Calculated properties

r2SCAN gives ScCdInC2 (space group P-4m2, No. 115) (remark: doubtful: it includes the strain energy of another functional's geometry) an E_form of 0.62 eV atom⁻¹.
rev-vdW-DF2 predicts that MgAu3 (space group P63/mmc) (remark: doubtful: it includes the strain energy of another functional's geometry) has an E_form of -0.41 eV atom⁻¹.
PBEsol predicts that Pd2CoNiGe2Si2 (space group Pm, No. 6) (2 + 2 superlattice) has an E_form of -0.46 eV atom⁻¹.
PET-MAD-S 1.6+D3(BJ) (machine-learned potential) gives a 2D form of GaS an E_form of -0.80 eV atom⁻¹.
PBEsol predicts that Pt3PdSi2Ge2 (space group Pm) (1 + 1 superlattice) has an E_form of -0.60 eV atom⁻¹.
PBEsol predicts that Si3CSn2 (space group Cm, No. 8) has an E_form of 0.29 eV atom⁻¹.
revPBE gives Pd2GeSi (space group Pmn21) (remark: doubtful: it includes the strain energy of another functional's geometry) an E_form of -0.46 eV atom⁻¹.
PBEsol predicts that RuRhNi2 (space group P3m1) has an E_form of 0.10 eV atom⁻¹.
PET-MAD-S 1.6 (machine-learned potential) predicts that Y2Ag2MgSn (space group P3m1, No. 156) (2 + 2 superlattice) has an E_form of -0.43 eV atom⁻¹.
rev-vdW-DF2 predicts that Hf2S2TeSe (space group P3m1, No. 156) (2 + 2 superlattice) has an E_form of -1.49 eV atom⁻¹.
r2SCAN predicts that TiGaAl2Sb2As2 (space group Pmm2, No. 25) (4 + 4 superlattice) (remark: doubtful: it includes the strain energy of another functional's geometry) has an E_form of -0.30 eV atom⁻¹.
LDA predicts that BaSrTiRuO6 (space group P4mm, No. 99) (1 + 1 superlattice) (remark: doubtful: it includes the strain energy of another functional's geometry) has an E_form of -2.99 eV atom⁻¹.
LDA predicts that Mo4S3Se4Te (space group P3m1, No. 156) has an E_form of -0.79 eV atom⁻¹.
PBE gives MnCrNi2As2 (space group Pm, No. 6) (2 + 2 superlattice) (remark: doubtful: it includes the strain energy of another functional's geometry) an E_form of -0.08 eV atom⁻¹.
optB88-vdW predicts that NbWMo6 (space group Pmmm, No. 47) (1 + 1 superlattice) has an E_form of -0.05 eV atom⁻¹.
LDA gives HfTiNb2C2N2 (space group P3m1, No. 156) (2 + 2 superlattice) an E_form of -1.28 eV atom⁻¹.
WC predicts that Mg3Zn3S2Se4 (space group P-4m2, No. 115) (1 + 1 superlattice) (remark: doubtful: it includes the strain energy of another functional's geometry) has an E_form of -0.99 eV atom⁻¹.
BLYP gives Cs2Ca2Br3Cl3 (space group P-6m2, No. 187) (1 + 1 superlattice) (remark: doubtful: it includes the strain energy of another functional's geometry) an E_form of -2.40 eV atom⁻¹.
SevenNet-0 (machine-learned potential) predicts that TaNbAsP (space group Imm2, No. 44) (3 + 3 superlattice) has an E_form of -0.74 eV atom⁻¹.
PBEsol predicts that Ti6AlInC2 (space group P4/mmm) (1 + 1 superlattice) has an E_form of -0.63 eV atom⁻¹.
RPBE gives MnNiSi (space group P63/mmc) (remark: doubtful: it includes the strain energy of another functional's geometry) an E_form of -0.37 eV atom⁻¹.
SevenNet-l3i5+D3(BJ) (machine-learned potential) predicts that HfZrTiSnO8 (space group P2) (1 + 1 superlattice) has an E_form of -2.89 eV atom⁻¹.
PBEsol predicts that hexagonal LaBr3 has an E_form of -2.21 eV atom⁻¹. In experiments on it, the formation enthalpy is -907.09 kJ/mol (298 K).
PBEsol gives MoRe3 (space group P-6m2, No. 187) an E_form of 0.12 eV atom⁻¹.